DFT results

We ran r2SCAN meta-GGA on the yttrium bismuth titanium telluride Y₄BiTiTe₄ (I4/m) and found that its shear modulus is 28 GPa and its Young's modulus is 74 GPa. When the magnesium aluminum titanium nitride Mg₂AlTi₉N₁₂ (P3̄m1) is calculated with r2SCAN meta-GGA, the bulk modulus is 275 GPa. We ran r2SCAN meta-GGA on intermetallic MgHfZr (I4mm) and found that its formation energy is 0.01 eV/atom. When intermetallic Zr₅Mo (C2/m) (spin-orbit: if heavy) is calculated with anisotropic Eliashberg theory in r2SCAN, the superconducting temperature by anisotropic Eliashberg theory in r2SCAN, with any correction for spin-orbit coupling is 8.7 K. When intermetallic Pt₄Zn₃Ga (011) (Pmmm) is calculated with r2SCAN+rVV10, the work function is 5.06 eV. When intermetallic ScPtAl (Cmcm) is calculated with r2SCAN meta-GGA, the phonon-limited resistivity at 300 K is 28.2 μΩ cm. We ran r2SCAN meta-GGA on ScTeS (C2/m) and found that its volume is 27.5 Å³/atom. We ran HSEsol on CsHgScTeSe2 (Cmcm) and found that its volume is 31.5 Å³/atom. We ran AMSET (on HSE06's bands) on the radium cerium nitride RaCeN₂ (Cm) (wavelength: 850, thickness: 1500, diameter: 20, bias: 2, gap: HSE06, bands: hse06) and found that its mobility of electrons in the photodiode is 82.1 cm²/(V s) and its mobility of holes in the photodiode is 22.1 cm²/(V s). When Pr2HfAs2F4 (P-3m1) is calculated with r2SCAN meta-GGA (remark: 4f moments left out), the net magnetic moment is 0.00 μB/atom. When KMgBr3 (R-3) is calculated with r2SCAN+rVV10, the formation energy is -1.79 eV/atom. We ran G0W0 with spin-orbit coupling on WMoN4 (P-6m2) and found that its theoretical band gap is 1.32 eV.